DD-PBE0 on HSE06 geometries run on anatase TiO2 in I41/amd, Cr on Ti's site, charge -1, spin 3/2, about D2d symmetry, nucleus: Cr with 6 O at 1.97 to 1.98 Å, part of the defect and with the most spin (remark: transition-metal guests' couplings missed their lab check; the orbital term is left out, and may be large) finished: isotropic ⁵³Cr hyperfine coupling a = 30.7 MHz, axial ⁵³Cr hyperfine coupling b (A∥ = a + 2b) = -0.15 MHz